DFT results

Cd2SeS (#156), selenium-on-cadmium antisite (SeCd), Wyckoff 1b, x = 1/3, y = 2/3, z = 0.48, at the chemical potential limit most favourable to the defect; r²SCAN+rVV10 with HSE06 band edges (remark: further charges may be stable); defect formation enthalpy with the Fermi energy at midgap 1.60 eV
tetragonal SnO, vacancy on the oxygen sublattice next to tin-site potassium (VO–KSn); DFT (r2SCAN); lowest calculated energy vs. the NN pair (charge +1, separation 4.24 Å) 0.38 eV; lowest calculated energy vs. the NN pair (charge +1, separation 4.41 Å) 0.01 eV